Simulation summary

NaVO2 (C2/m), +0.5% biaxial strain in the (001) plane by PBEsol → distance from O to its farthest first-shell neighbor 2.053 Å, lattice strain perpendicular to the (001) planes -0.294 %
ZrWO5 (Pm), -1.5% biaxial strain in the (100) plane by PBEsol → distance from O to its farthest first-shell neighbor 2.169 Å, lattice strain perpendicular to the (100) planes 0.791 %
V2TaNbO8 (C222), -4.5% biaxial strain in the (001) plane by PBE → distance from O to its farthest first-shell neighbor 2.033 Å, lattice strain perpendicular to the (001) planes 4.770 %
GeSi2O6 (C2), +1% biaxial strain parallel to (001) by PBEsol → distance from O to its farthest first-shell neighbor 1.743 Å, lattice strain perpendicular to the (001) planes -0.330 %